First-principles data

ωB97X-D3(BJ) run on gaseous WCp(CO)2(NO), name: dicarbonyl(cyclopentadienyl)(nitrosyl)tungsten finished: E_ZPE = 3.013 eV
PBEsol ΔSCF on r2SCAN+rVV10 geometries run on clean (0001)-oriented α-Al2O3 surface, C atom (in C3H5O2; bonded to 3 H and C) of reacted EtCOOH (split into C3H5O2 (on Al) and H (on O)), 0.73 nm⁻² coverage (remark: other products may be lower) finished: C 1s binding energy (referenced to the vacuum level of the adsorbate-free surface, calibrated to one measured line) = 290.32 eV
DD-RSH-CAM run on 3C-SiC (space group F-43m), interstitial As (remark: a lower state may be missing; a less sure level; the guest may have taken a host atom's site; this method missed its lab check on levels) finished: ZPL position for hole capture by a center of charge +1 = 1.32 eV, reorganisation energy λ for hole capture by a centre of charge +1 = 0.39 eV, avg. phonon energy (h⁺ capture at q = +1) = 128 meV, Huang–Rhys factor S (lower bound, hole capture, q = +1) = 3.1, crossing-point barrier for nonradiative multiphonon hole capture by the center in charge state +1 = 0.55 eV, luminescence band maximum for radiative capture of a hole by the defect with charge +1 = 0.93 eV
ωB97M(2)//PBE0-D3(BJ) run on gas-phase reaction GaMe3(C2H4) → GaMe3 + C2H4 (remark: this method missed its lab check; a ligand is only loosely held) finished: bond dissociation enthalpy at 298 K = 22.5 kJ mol⁻¹
DFT (PBEsol) run on Rh (space group Fm-3m), (132) surface, unreconstructed, vicinal to (111) (remark: not checked against measurements) finished: γ_surf = 2.94 J/m²
r2SCAN meta-GGA run on monoclinic (P21/c) Hf0.5Zr0.5O2 with Pb on 3.12% of the cation sites and compensating vacancies on 1.56% of the O sites, stress-free, one quasi-random Zr16Hf15PbO63 cell (remark: not checked against measurements) finished: mean electronic dielectric constant = 4.78
a collision-limit estimate on r2SCAN-D4//PBE0-D3(BJ) run on gas-phase reaction AsH2(OiPr) → AsH2 + OiPr (remark: not checked against measurements) finished: log10 of an upper bound on the high-pressure rate constant in s⁻¹ at 200 °C = -10.0, log10 of an upper bound on the high-pressure rate constant in s⁻¹ at 300 °C = -5.0, log10 of an upper bound on the high-pressure rate constant in s⁻¹ at 400 °C = -1.5
CCSD(T)//PBE0-D3(BJ) run on gas-phase reaction SnMe3(OMe) → SnMe2(OMe) + Me finished: bond dissociation enthalpy at 298 K = 289.9 kJ mol⁻¹